Computed values

| compound | symmetry | case | theory | result |
|---|---|---|---|---|
| Bi2SbS4 | Imma | +1% uniaxial strain along [100] | PET-OMat-S (machine-learned potential) | volume 27.2 Å³ per atom |
| Al2SSe2 | Cc | on the lattice of Ga2SSe2 | PBEsol | calculated smallest direct gap 2.519 eV |